DFT results

Within r²SCAN, Ba6PtIn2O (Fm-3m, #225) is found to have a barium 5p occupation number per atom of 5.9, a centroid of the occupied Ba 5p PDOS (E_F = 0) of -14.32 eV, a platinum 5d occupation number per atom of 9.5, a centroid of the occupied Pt 5d PDOS (E_F = 0) of -3.42 eV, an indium 5s occupation number per atom of 1.7 and a centroid of the occupied In 5s PDOS (E_F = 0) of -4.71 eV.
K2PbUTe4 (P2/m, #10) was studied in r2SCAN+rVV10, where its uranium 5f occupation number per atom equals 2.9, its barycentre of the filled part of the U 5f band referenced to the valence band edge E_v equals -0.70 eV, its tellurium 5s occupation number per atom equals 1.7, its barycentre of the filled part of the Te 5s band referenced to the valence band edge E_v equals -10.39 eV, its tellurium 5p occupation number per atom equals 4.6 and its barycentre of the filled part of the Te 5p band referenced to the valence band edge E_v equals -1.85 eV.
Ca3Mg7Ag2 (R-3m, #166) was studied in r²SCAN, where its silver 4d occupation number per atom equals 9.9 and its centroid of the occupied Ag 4d PDOS (E_F = 0) equals -5.20 eV.
Within r²SCAN, Ti3IrN (Pm-3m) is found to have a titanium 3d occupation number per atom of 2.7, a centroid of the occupied Ti 3d PDOS (E_F = 0) of -2.30 eV, an iridium 5d occupation number per atom of 8.0, a centroid of the occupied Ir 5d PDOS (E_F = 0) of -2.69 eV, a nitrogen 2p occupation number per atom of 4.2 and a centroid of the occupied N 2p PDOS (E_F = 0) of -5.50 eV.
Within r²SCAN, BaSr4U3O14 (Cmce, #64) is found to have a barium 5p occupation number per atom of 5.9, a barycentre of the filled part of the Ba 5p band referenced to the valence band edge E_v of -10.70 eV, a uranium 6d occupation number per atom of 1.7, a barycentre of the filled part of the U 6d band referenced to the valence band edge E_v of -3.00 eV, a uranium 5f occupation number per atom of 2.5 and a barycentre of the filled part of the U 5f band referenced to the valence band edge E_v of -1.65 eV.
Within r²SCAN, BaRu2Ga9 (P6/mmm, #191) is found to have a barium 5p occupation number per atom of 5.9, a centroid of the occupied Ba 5p PDOS (E_F = 0) of -13.83 eV, a ruthenium 4d occupation number per atom of 7.5, a centroid of the occupied Ru 4d PDOS (E_F = 0) of -2.57 eV, a gallium 4s occupation number per atom of 1.1 and a centroid of the occupied Ga 4s PDOS (E_F = 0) of -6.08 eV.
Within r²SCAN, ScAgAs2 (P4/nmm) is found to have a scandium 3d occupation number per atom of 1.8, a centroid of the occupied Sc 3d PDOS (E_F = 0) of -2.18 eV, a silver 4d occupation number per atom of 9.8, a centroid of the occupied Ag 4d PDOS (E_F = 0) of -4.78 eV, an arsenic 4s occupation number per atom of 1.7 and a centroid of the occupied As 4s PDOS (E_F = 0) of -10.76 eV.
Within r2SCAN+rVV10, C8H16N6NiO4 (P21/c) is found to have a nickel 3d occupation number per atom of 8.5, a barycentre of the filled part of the Ni 3d band referenced to the valence band edge E_v of -1.33 eV, a carbon 2p occupation number per atom of 2.3, a barycentre of the filled part of the C 2p band referenced to the valence band edge E_v of -6.88 eV, an oxygen 2p occupation number per atom of 4.1 and a barycentre of the filled part of the O 2p band referenced to the valence band edge E_v of -5.78 eV.
C30H24N6 (P-1, #2) was studied in r2SCAN+rVV10, where its carbon 2p occupation number per atom equals 2.7, its barycentre of the filled part of the C 2p band referenced to the valence band edge E_v equals -5.23 eV, its hydrogen 1s occupation number per atom equals 0.7, its barycentre of the filled part of the H 1s band referenced to the valence band edge E_v equals -5.76 eV, its nitrogen 2p occupation number per atom equals 3.4 and its barycentre of the filled part of the N 2p band referenced to the valence band edge E_v equals -4.06 eV.
Within r2SCAN+rVV10, CsRbIn2Cl8 (I-4) is found to have an indium 5p occupation number per atom of 1.3, a chlorine 3p occupation number per atom of 5.5 and a barycentre of the filled part of the Cl 3p band referenced to the valence band edge E_v of -0.91 eV.
AcAl2 (P6/mmm, #191) was studied in r²SCAN, where its actinium 6d occupation number per atom equals 2.1, its centroid of the occupied Ac 6d PDOS (E_F = 0) equals -1.75 eV, its actinium 5f occupation number per atom equals 0.3, its centroid of the occupied Ac 5f PDOS (E_F = 0) equals -2.40 eV, its aluminum 3p occupation number per atom equals 2.3 and its centroid of the occupied Al 3p PDOS (E_F = 0) equals -2.05 eV.
C2H14B2N2 (P21/c) was studied in r2SCAN+rVV10, where its nitrogen 2p occupation number per atom equals 4.0 and its barycentre of the filled part of the N 2p band referenced to the valence band edge E_v equals -5.23 eV.
Within r²SCAN, Li3Pu3SnS8 (R-3m) is found to have a plutonium 6d occupation number per atom of 2.0, a plutonium 5f occupation number per atom of 5.2, a centroid of the occupied Pu 5f PDOS (E_F = 0) of -0.91 eV, a tin 5s occupation number per atom of 1.2, a centroid of the occupied Sn 5s PDOS (E_F = 0) of -8.41 eV and a tin 5p occupation number per atom of 1.9.
Within r2SCAN+U, NaPb2MoF8 (P2/m, #10) is found to have a fluorine 2p occupation number per atom of 5.6 and a barycentre of the filled part of the F 2p band referenced to the valence band edge E_v of -3.97 eV.
Within r2SCAN+rVV10, C12H16BrFN2Pd (P-1) is found to have a carbon 2p occupation number per atom of 2.9, a barycentre of the filled part of the C 2p band referenced to the valence band edge E_v of -4.91 eV, a bromine 4p occupation number per atom of 5.6, a barycentre of the filled part of the Br 4p band referenced to the valence band edge E_v of -1.18 eV, a fluorine 2p occupation number per atom of 5.3 and a barycentre of the filled part of the F 2p band referenced to the valence band edge E_v of -6.00 eV.
Within r2SCAN+U, MnH2CPO6 (C2/m, #12) is found to have a phosphorus 3p occupation number per atom of 1.1, a barycentre of the filled part of the P 3p band referenced to the valence band edge E_v of -6.54 eV, an oxygen 2p occupation number per atom of 5.0 and a barycentre of the filled part of the O 2p band referenced to the valence band edge E_v of -4.17 eV.